At the HSE06 level, Ti3GeO8 [P-4m2] (on the lattice of Sn3GeO8) shows a calculated minimum direct band gap of 3.575 eV.